Nb2Se3 (P21/m) by r²SCAN -> shear modulus G 44 GPa, Young's modulus of elasticity 109 GPa
NiCo2V (R-3m) by GGA-PBEsol -> shear modulus G 136 GPa, Young's modulus of elasticity 345 GPa
baddeleyite (ZrO2) by r²SCAN -> shear modulus G 92 GPa, Young's modulus of elasticity 236 GPa; vs lab value: shear modulus 96.5 GPa (monoclinic), Young's modulus 250 GPa (monoclinic)
Al5Sc3O12 (Ia-3d) by r²SCAN -> shear modulus G 112 GPa, Young's modulus of elasticity 282 GPa
ZnAuNa2 (C2/m) by r²SCAN -> shear modulus G 14 GPa, Young's modulus of elasticity 37 GPa
VB3 (C2/m) by r²SCAN -> shear modulus G 252 GPa, Young's modulus of elasticity 580 GPa
Ni4MgO8 (Imm2) by r2SCAN+U -> shear modulus G 59 GPa, Young's modulus of elasticity 157 GPa
Rh5Mo (P-62m) by r²SCAN -> shear modulus G 126 GPa, Young's modulus of elasticity 330 GPa
Co16Hf6Ge7 (Fm-3m) by r²SCAN -> shear modulus G 108 GPa, Young's modulus of elasticity 271 GPa
AgSc3O (I4/mcm) by r2SCAN+rVV10 -> shear modulus G 65 GPa, Young's modulus of elasticity 163 GPa
Ho3As2S (Immm) by r²SCAN -> shear modulus G 63 GPa, Young's modulus of elasticity 153 GPa
ScPa (P4/mmm) by r2SCAN+rVV10 -> shear modulus G 41 GPa, Young's modulus of elasticity 103 GPa